Calculated properties

At the RPBE//r2SCAN+rVV10 level, the reaction O-AlH2(NMe3)* + O3 → O-AlH(NMe3)(OOOH)* (oxidant's insertion; following O-H* + AlH3(NMe3) → O-AlH2(NMe3)* + H2; the grafted Al is bonded to one O of the surface) on low-cristobalite SiO2(101) with 4.9 single silanol groups per square nanometre (1.63 nm² surface cell) (remark: not checked against measurements) shows an adsorption energy prior to reaction, negative for binding of 0.01 eV, a reaction energy with the separated reactants as the zero of energy, to the product of -3.09 eV and an energy of the product at the best site found, relative to the separated reactants of -3.49 eV.
At the r2SCAN+rVV10 level, the etch step (*Si)SiBr3 + HBr(g) → *SiH + SiBr4(g) (HBr breaking the last Si-Si back bond) on hydrogen-terminated silicon (111) with one Si-H bond per top-layer atom (1.15 nm² surface cell) (remark: not checked against measurements) shows a pre-reaction adsorption energy (negative = favorable) of -0.22 eV and an E_rxn (non-interacting products minus non-interacting reactants) of -0.41 eV.
At the HSE06-D3(BJ)//r2SCAN+rVV10 with a ωB97M-V cluster correction level, the etch step (*Ge)2(*GeH)GeCl + HCl(g) → (*Ge)(*GeH)GeCl2 + *GeH (HCl breaking the Ge-Ge back bond) on Ge(100)-(2×1), with one H on each dimer atom (1.28 nm² cell) (remark: not checked against measurements) shows a pre-reaction adsorption energy (negative = favorable) of -0.28 eV and a product energy minus the sum of the isolated reactant energies of 0.17 eV.
According to ωB97M-V//r2SCAN+rVV10, the reaction O-H* + ZnEt2 → O-ZnEt* + C2H6 (first ligand exchange) on amorphous HfO2 with 6.7 OH per nm² (1.19 nm² cell) (remark: not checked against measurements; one patch of a glass that a learned potential made) has an adsorption energy prior to reaction, negative for binding of -1.10 eV, a reaction energy with both reactants and products at infinite separation of -1.89 eV, a reaction energy from separated reactants to separated products, best site found of -2.01 eV, a reaction energy excluding product desorption (separated reactants to adsorbed products) of -2.22 eV and an E_des (product) of 0.34 eV.